Computed values

r²SCAN gives NbBiPb2O6 (Amm2, No. 38) a mean electron effective mass of 0.59 m_e.
r²SCAN gives Mn2Ca3O7 (Cmcm, No. 63) (-3.6% uniaxial strain parallel to [001]) a mean electron effective mass of 0.59 m_e.